First-principles data

defect chalcopyrite ZnGa2Te4 [I-4], temperature: 700, grain: 20 / Boltzmann equation in the hybrid HSE06 / orientationally averaged κph at T = 700 K from the BTE with HSE06 force constants: 2.08 W/m·K / lowest principal lattice thermal conductivity (LTC) at 700 K from an HSE06 phonon BTE calculation: 1.95 W/m·K / highest-to-lowest directional ratio of lattice thermal conductivity κl at 700 K obtained by solving the BTE with HSE06: 1.21 / mode-averaged relative phonon linewidth ⟨Γ/ω⟩ (HSE06 + BTE, 700 K): 2.75 % / ratio of coherences' conductivity κC to total lattice thermal conductivity at 700 K (Boltzmann equation, HSE06): 3.79 % / average lattice thermal conductivity at 700 K for a grain size of 20 nm (BTE, HSE06): 0.862 W/m·K